DFT results

tetragonal UIr2Si2 [P4/nmm], (100) surface plane, 4.1 Å film
functional: r2SCAN
remark: not the ground state; doubtful
work function Φ: 3.5 eV

cubic MgTaRu2 [Fm-3m], (110) surface plane, 8.8 Å film
functional: r2SCAN+rVV10
remark: doubtful: it includes the strain energy of another functional's geometry
surface formation energy: 2.7 J/m^2

cubic spinel CuCr2O4, Ni_Cr center, 12.5% Ni
functional: HSE06
remark: doubtful
net spin magnetic moment per cell: 18 μB
largest atomic spin magnetic moment: 2.859 μB

NbAuAl [P-6m2], (11-20) surface, 10.9 Å film
functional: HSE12s
DOS within ~0.2 eV of EF: 0.389 states/eV per atom

orthorhombic MgNiSi [Pnma]
functional: r2SCAN+rVV10
volume: 14 A^3/atom

tetragonal Cs2TaSI5 [I4mm], Br_S center, 1 in 4
functional: PBEsol+SOC
remark: doubtful: the moment doesn't fit the electron count, so bands are partly filled on this k-mesh
net spin magnetic moment per cell: 0.508 μB
largest atomic spin magnetic moment: 0.362 μB
maximum on-site orbital magnetic moment (absolute value): 0.119 μB

tetragonal MoCu4 [I4/mmm], (110) surface plane, 5.4 Å film
functional: SG4
work function Φ: 4.4 eV

orthorhombic BaAl2S2Se2 [Cccm], O_S center, 1 in 8
functional: PBEsol+D3
remark: doubtful: it includes the strain energy of another functional's geometry
substitution energy: -1.8 eV

tetragonal Y3Cu2Al [P4/mmm]
functional: PBEsol
DOS within ~0.4 eV of EF: 0.747 states/eV per atom

YMn3Al2Ga2O12 [C2/m]
functional: PBEsol
remark: not the ground state
G_Hill: 115.8 GPa
isotropic Young's modulus in the Voigt–Reuss–Hill (VRH) scheme: 295.2 GPa
maximum phonon frequency at Γ (simulation cell): 668.6 cm^-1
largest atomic spin magnetic moment: 3.332 μB
formation energy referenced to the Im-3 phases of YMn3Al4O12 and YMn3Ga4O12: 3.715 meV/atom
ν (Hill average): 0.275

La3RhAu, thin (110)-oriented layer, about 12 Å thick (on the ordered crystal's own axes), with Y for the outermost La
functional: r2SCAN
calculated band gap Eg: 0.0 eV

tetragonal CdZn4O5 [I-4], (100) surface plane, 14.7 Å film
functional: r2SCAN+D4
surface formation energy: 1.7 J/m^2

rhombohedral Hf2ZrN2 [R3m], (11-20) surface plane, 11.2 Å film
functional: r2SCAN
⟨dNN⟩: 2.154 Å
separation of the film's two opposite outermost atomic planes: 9.634 Å
shortest interatomic contact: 2.013 Å

Rb2AsOF5 [I4mm], (100) surface, 11.8 Å film
functional: r2SCAN
electron affinity χ: 2.4 eV

triclinic AlGa3Ge4O14 [P1]
functional: TPSS
remark: doubtful: it includes the strain energy of another functional's geometry
formation energy referenced to the C2/c phases of Al2Ge2O7 and Ga2Ge2O7: 1.045 meV/atom

monoclinic AuCuF6 [P21/c], (010) surface plane, 5.5 Å film
functional: HSE06
valence band maximum below the vacuum level: 10.2 eV